Computed values

In experiments on unstrained CsBr (CsCl type, Pm-3m), the band gap is 7.3 eV (mostly low-temperature values). CsBr (P63/mmc) (on the lattice of CsI) was studied in DFT-HSE06, where its computed smallest valence-to-conduction band gap at the same k-point equals 4.938 eV. When ScN (rock-salt, Fm-3m) is measured, the smallest direct gap is 2.1 eV. Within DFT-HSE06, ScN (P-6m2) is found to have a computed smallest valence-to-conduction band gap at the same k-point of 0.894 eV.